{"compound": "CuS (copper monosulfide)", "space_group": "Pmmn, #59", "method": "HSE12s", "computed band gap [eV]": 0.00}
{"compound": "ordered Rb0.5K1.5ZnAsH", "space_group": "Pm, #6", "system": "-3.6% uniaxial strain along [001], other dimensions held", "method": "GW (G0W0@PBEsol)", "computed band gap [eV]": 2.50}
{"compound": "CuRb3I2", "space_group": "Immm, #71", "system": "+1% biaxial strain in the (001) plane", "method": "r²SCAN", "computed band gap [eV]": 2.63}
{"compound": "AuRu2Y3", "space_group": "P4/mmm, #123", "system": "-1.5% uniaxial strain along [100]", "method": "r2SCAN-L", "computed band gap [eV]": 0.00}
{"compound": "In2K3Br5", "space_group": "I4/mmm, #139", "method": "HSE", "computed band gap [eV]": 2.52}
{"compound": "ordered Cs0.5K0.5MgSb0.25As0.75", "space_group": "I4mm, #107", "method": "DD-r2SCANH", "computed band gap [eV]": 2.10}
{"compound": "Mg3Al2O6", "space_group": "R3m", "method": "DSH", "computed band gap [eV]": 7.39}
{"compound": "Si6CSn2Ge3", "space_group": "C2, #5", "system": "+1.6% biaxial strain in the (001) plane, other dimensions held", "method": "HISS", "computed band gap [eV]": 0.73}